Calculated properties

| Formula | Case | Method | Remark | Stable charge with the Fermi level at the VBM of Si [e] | Stable charge with the Fermi level at the CBM of Si [e] |
|---|---|---|---|---|---|
| SiO2/Si(111) interface | Si dangling bond (backed by three Si, a centre of the Pb family) near the interface, 1.1 Å from interface 1 on the Si side | TASK | one site in one model; shallow levels aren't counted | 0.00 | -1 |